r²SCAN run on baddeleyite (ZrO2), substitutional hafnium on the zirconium site next to substitutional hafnium on the zirconium site, charge 0 (remark: such values missed their lab check, which had only other elements) finished: initial-state Zr 3d core-level binding-energy shift relative to the perfect crystal, averaged over 2 atoms 5.0 Å from the defect center = 0.00 eV